Calculated properties

With r2SCAN+rVV10, we obtain for TiMo₂Se₃Te₃ (space group P3m1, #156) (with the lattice vectors of Zr₂TiSe₃Te₃) a DOS near E_F (about ±0.2 eV) of 0.606 states/eV per atom.
Calculations on MnIr3Pd (space group Imm2) (on the lattice of MnCo3Pd) with GGA-PBEsol yield a DOS near E_F (about ±0.2 eV) of 0.883 states/eV per atom.
Calculations on Cu₇Rh₂ (space group P3̄1m, #162) with BLYP yield a DOS near E_F (about ±0.2 eV) of 0.477 states/eV per atom.
With HSE, we obtain for Zn₃PdBa (space group Pm3̄m, #221) a DOS near E_F (about ±0.2 eV) of 0.337 states/eV per atom.
With HISS, we obtain for MgSnHfN (space group Cmcm, #63) a DOS near E_F (about ±0.2 eV) of 0.292 states/eV per atom.
With LDA, we obtain for Y2ScIrIn3Sn2 (space group Amm2) a DOS near E_F (about ±0.2 eV) of 0.309 states/eV per atom.
Calculations on PdWV₆ (space group I4/mmm, #139) with AM05 yield a DOS near E_F (about ±0.2 eV) of 0.825 states/eV per atom.
Calculations on 2H-TaS2 (space group P63/mmc) (+0.5% biaxial strain in the (0001) plane) with HSE06+D3(BJ) yield a DOS near E_F (about ±0.2 eV) of 0.613 states/eV per atom, a strain energy per atom of 0.875 meV atom⁻¹ and a mean in-plane stress σ_∥ (positive = tensile) of 1.494 GPa.
Calculations on RuCo7 (space group P-6m2) with r²SCAN yield a DOS near E_F (about ±0.2 eV) of 0.852 states/eV per atom, a degree of spin polarisation around E_F of -60.62 % and a maximum local spin moment of 1.928 μB.
With TPSS, we obtain for SnTe2 (space group R-3m) a DOS near E_F (about ±0.2 eV) of 0.483 states/eV per atom.
Calculations on Ta₅TiGe₃ (space group R3, #146) (under biaxial strain of -0.8% in the (0001) plane) with r²SCAN yield a DOS near E_F (about ±0.2 eV) of 0.416 states/eV per atom, a strain energy per atom of 1.092 meV atom⁻¹ and a mean in-plane stress σ_∥ (positive = tensile) of -1.326 GPa.
Calculations on Y3RhAgPdGa3 (space group P-6) (+1.5% uniaxial strain along [11-20]) with HSE yield a DOS near E_F (about ±0.2 eV) of 0.620 states/eV per atom, a strain energy per atom of 0.716 meV atom⁻¹ and a tension-positive uniaxial stress of 0.925 GPa.
Calculations on Mn6ZnGe (space group P-6m2) with r²SCAN yield a DOS near E_F (about ±0.2 eV) of 0.880 states/eV per atom, a degree of spin polarisation around E_F of -57.65 %, an arithmetic mean of the Voigt and Reuss shear moduli of 54.11 GPa, an E_Hill of 127.8 GPa, an elastic stiffness coefficient c11 of 128.2 GPa and an elastic stiffness coefficient c12 of 32.37 GPa.
With r²SCAN, we obtain for V₂TaSi₆ (space group C222, #21) (under biaxial strain of +3% in the (001) plane, other dimensions fixed) a DOS near E_F (about ±0.2 eV) of 0.425 states/eV per atom, a strain energy per atom of 30.52 meV atom⁻¹ and a mean in-plane stress σ_∥ (positive = tensile) of 11.48 GPa.
With GGA-PBEsol, we obtain for Os4Rh5 (space group I4/mmm) a DOS near E_F (about ±0.2 eV) of 0.802 states/eV per atom, an arithmetic mean of the Voigt and Reuss shear moduli of 214.0 GPa, an E_Hill of 532.1 GPa, an elastic stiffness coefficient c11 of 649.2 GPa, an elastic stiffness coefficient c12 of 149.8 GPa and an elastic stiffness coefficient c13 of 237.5 GPa.
Calculations on Ni₃LuSi₂ (space group P6/mmm, #191) with vdW-DF-cx yield a DOS near E_F (about ±0.2 eV) of 0.675 states/eV per atom.
With HSE, we obtain for BiHfZr2N4 (space group P2/m) a DOS near E_F (about ±0.2 eV) of 0.291 states/eV per atom.
With HSE, we obtain for GaCdHf₄N₂ (space group P6̄m2, #187) a DOS near E_F (about ±0.2 eV) of 0.262 states/eV per atom.
Calculations on Ga₂IrZr₅ (space group I4/mmm, #139) with r²SCAN yield a DOS near E_F (about ±0.2 eV) of 0.664 states/eV per atom, an arithmetic mean of the Voigt and Reuss shear moduli of 46.41 GPa, an E_Hill of 123.9 GPa, an elastic stiffness coefficient c11 of 192.6 GPa, an elastic stiffness coefficient c12 of 102.8 GPa and an elastic stiffness coefficient c13 of 99.43 GPa.
Calculations on Ru₂HgP (space group Cmcm, #63) with OFR2 yield a DOS near E_F (about ±0.2 eV) of 0.777 states/eV per atom.
Calculations on Cu₃V (space group P6₃/mmc, #194) with OFR2 (remark: not the ground state) yield a DOS near E_F (about ±0.2 eV) of 0.858 states/eV per atom, a degree of spin polarisation around E_F of 16.84 % and a maximum local spin moment of 1.574 μB.
Calculations on Al₃Co₄Ti (space group I4/mmm, #139) with AM05 yield a DOS near E_F (about ±0.2 eV) of 0.716 states/eV per atom, a degree of spin polarisation around E_F of 29.87 % and a maximum local spin moment of 0.211 μB.
With GGA-PBEsol, we obtain for CuRu₃Y₂ (space group R3̄m, #166) (under biaxial strain of +3.6% in the (0001) plane) a DOS near E_F (about ±0.2 eV) of 1.161 states/eV per atom, a strain energy per atom of 38.62 meV atom⁻¹ and a mean in-plane stress σ_∥ (positive = tensile) of 9.467 GPa.
With r²SCAN, we obtain for RuNiCu (space group Imm2) (at 10 GPa) a DOS near E_F (about ±0.2 eV) of 1.310 states/eV per atom and an average Fermi velocity of 2.217 10⁵ m/s.
With HSE, we obtain for CsSnTe2 (space group I4/mcm) a DOS near E_F (about ±0.2 eV) of 0.306 states/eV per atom.
With OFR2, we obtain for RhIr₃Nd₂Ge₄ (space group P4̄m2, #115) (under 5 GPa pressure) a DOS near E_F (about ±0.2 eV) of 0.522 states/eV per atom.
With vdW-DF-cx, we obtain for SnRh₂Cr (space group Fm3̄m, #225) a DOS near E_F (about ±0.2 eV) of 0.709 states/eV per atom, an average Fermi velocity of 2.371 10⁵ m/s, a degree of spin polarisation around E_F of 63.16 % and a maximum local spin moment of 3.001 μB.
Calculations on Al₃Pt₂ (space group P3̄m1, #164) (-1% [112̄0] uniaxial strain) with LAK yield a DOS near E_F (about ±0.2 eV) of 0.161 states/eV per atom.
With BEEF-vdW, we obtain for Ag3BiO6 (space group Cmmm) a DOS near E_F (about ±0.2 eV) of 0.993 states/eV per atom.
Calculations on CaRh3Sn2 (space group P6/mmm) with HSE (remark: doubtful) yield a DOS near E_F (about ±0.2 eV) of 0.357 states/eV per atom.
With MS-B86bl, we obtain for TiVS4 (space group P-3m1) (on the lattice of HfVS4) a DOS near E_F (about ±0.2 eV) of 0.331 states/eV per atom, a degree of spin polarisation around E_F of 90.58 % and a maximum local spin moment of 1.324 μB.
Calculations on Cd₂Pd₅Ag (space group I4/mmm, #139) with LDA yield a DOS near E_F (about ±0.2 eV) of 0.636 states/eV per atom.